Simulation summary

r2SCAN predicts that the (110) face of intermetallic TiW (Cmme, no. 67) (3.9 Å thick film) has an average nearest-neighbor distance of 2.502 Å, a film thickness (nucleus to nucleus) of 2.287 Å and a minimum interatomic distance of 2.388 Å.